First-principles data

CaMg5Ag2 (space group Immm), (100) surface, 7.2 Å film by r²SCAN → ⟨d_NN⟩ 2.862 angstrom, film thickness (nucleus to nucleus) 5.963 angstrom, minimum distance between any two atoms 2.807 angstrom
As1 Fe1 O4 (space group No. 31), (100) facet, t_film = 8.7 Å by PBEsol+DMFT (remark: not the ground state) → computed E_gap 3.8 eV
Al1 Cr1 Se3 (space group No. 36), freestanding sheet, 1L nanosheet by PBEsol+DMFT → max. long-lived d moment (PM state) 3.257 Bohr magnetons, maximum short-time (τ = 0) d-shell moment 3.453 Bohr magnetons
ordered Zn₀.₅Cd₀.₅SnSb₂ (space group No. 82) by sX-LDA (remark: doubtful: the gap is so narrow that the bands may be inverted) → directionally averaged hole effective mass (harmonic mean) 0.042 m_e